Calculations on LiBSe2 (I-42d) (-0.5% uniaxial strain along [001]) with MS0 yield a hole mass (harmonic mean over directions) of 0.415 m_e, a median energy of the optical transitions of 6.760 eV, an energy relative to the unstrained cell of 0.050 meV/atom and a uniaxial stress, positive in tension of -0.190 GPa.